crystal, system, theory, remark, two-body interaction energy at 0.4 Å separation [eV], two-body interaction energy at 0.45 Å separation [eV], two-body interaction energy at 0.5 Å separation [eV], two-body interaction energy at 0.6 Å separation [eV], two-body interaction energy at 0.7 Å separation [eV], two-body interaction energy at 0.8 Å separation [eV]
neutral Ge atom interacting with a neutral Nb atom in vacuum, "state: lowest found, energy reference: free atoms", scalar-relativistic CCSD(T), not checked against measurements, 3892.6, 2789.1, 2065.8, 1098.5, 614.5, 368.8